Calculations on InSn2Cl5 in P21/c (gap: HSE06, wavelength: 589, thickness: 500) with r2SCAN+rVV10 with independent particles and HSE06's gap, at 589 nm yield a refractive index at 589 nm, if that lies below the direct gap of 2.36 and a birefringence at 589 nm, if that lies below the direct gap of 0.073.

With r2SCAN with independent particles and HSE06's gap, at 589 nm, we obtain for NaInZrBr6 in R3 (gap: HSE06, wavelength: 589, thickness: 500) a refractive index at 589 nm, if that lies below the direct gap of 2.29 and a birefringence at 589 nm, if that lies below the direct gap of 0.249.

Calculations on ZnAl2Se4 in Pmm2 (gap: HSE06, wavelength: 589, thickness: 500) with r2SCAN with independent particles and HSE06's gap, at 589 nm yield a refractive index at 589 nm, if that lies below the direct gap of 2.53 and a birefringence at 589 nm, if that lies below the direct gap of 0.028.

Calculations on AgWO3(OH)·H2O in P21 (gap: HSE06, wavelength: 589, thickness: 500) with r2SCAN+rVV10 with independent particles and HSE06's gap, at 589 nm yield a refractive index at 589 nm, if that lies below the direct gap of 2.14 and a birefringence at 589 nm, if that lies below the direct gap of 0.129.

With r2SCAN+rVV10 with independent particles and HSE06's gap, at 589 nm, we obtain for massicot (PbO) (gap: HSE06, wavelength: 589, thickness: 500) a refractive index at 589 nm, if that lies below the direct gap of 2.62 and a birefringence at 589 nm, if that lies below the direct gap of 0.123.

Calculations on K2SnP2 in Ibam (gap: HSE06, wavelength: 589, thickness: 500) with r2SCAN with independent particles and HSE06's gap, at 589 nm yield a refractive index at 589 nm, if that lies below the direct gap of 2.70 and a birefringence at 589 nm, if that lies below the direct gap of 0.381.

With r2SCAN+rVV10 with independent particles and HSE06's gap, at 589 nm, we obtain for Rb2H(OH) in Cm (gap: HSE06, wavelength: 589, thickness: 500) a refractive index at 589 nm, if that lies below the direct gap of 1.65 and a birefringence at 589 nm, if that lies below the direct gap of 0.038.

With r2SCAN+rVV10 with independent particles and HSE06's gap, at 589 nm, we obtain for Rb2Ge2O5 in R32 (gap: HSE06, wavelength: 589, thickness: 500) a refractive index at 589 nm, if that lies below the direct gap of 1.61 and a birefringence at 589 nm, if that lies below the direct gap of 0.031.

With r2SCAN+rVV10 with independent particles and HSE06's gap, at 589 nm, we obtain for K2ZrS3 in Cmc21 (gap: HSE06, wavelength: 589, thickness: 500) a refractive index at 589 nm, if that lies below the direct gap of 2.23 and a birefringence at 589 nm, if that lies below the direct gap of 0.230.

Calculations on Sc2(CN2)3 in C2/m (gap: own, wavelength: 589, thickness: 500) with r2SCAN with independent particles and r2SCAN's gap, at 589 nm yield a refractive index at 589 nm, if that lies below the direct gap of 2.30 and a birefringence at 589 nm, if that lies below the direct gap of 1.065.

With r2SCAN with independent particles and HSE06's gap, at 589 nm, we obtain for rock-salt CsF (gap: HSE06, wavelength: 589, thickness: 500) a refractive index at 589 nm, if that lies below the direct gap of 1.53 and a birefringence at 589 nm, if that lies below the direct gap of 0.000.

Calculations on Ba2HfSbO6 in R3m (gap: G0W0, wavelength: 589, thickness: 500) with r2SCAN with independent particles and G0W0's gap, at 589 nm yield a refractive index at 589 nm, if that lies below the direct gap of 2.13 and a birefringence at 589 nm, if that lies below the direct gap of 0.029.

With r2SCAN with independent particles and HSE06's gap, at 589 nm, we obtain for KN3 in C2/m (gap: HSE06, wavelength: 589, thickness: 500) a refractive index at 589 nm, if that lies below the direct gap of 1.76 and a birefringence at 589 nm, if that lies below the direct gap of 0.831.

Calculations on ordered K0.25Na1.75BeI4 in Pm (gap: HSE06, wavelength: 589, thickness: 500) with r2SCAN+rVV10 with independent particles and HSE06's gap, at 589 nm yield a refractive index at 589 nm, if that lies below the direct gap of 1.90 and a birefringence at 589 nm, if that lies below the direct gap of 0.012.

With r2SCAN+rVV10 with independent particles and HSE06's gap, at 589 nm, we obtain for KAlO2 in P41212 (gap: HSE06, wavelength: 589, thickness: 500) a refractive index at 589 nm, if that lies below the direct gap of 1.60 and a birefringence at 589 nm, if that lies below the direct gap of 0.002.

Calculations on K2NbO3(OH) in Cm (gap: HSE06, wavelength: 589, thickness: 500) with r2SCAN with independent particles and HSE06's gap, at 589 nm yield a refractive index at 589 nm, if that lies below the direct gap of 1.94 and a birefringence at 589 nm, if that lies below the direct gap of 0.081.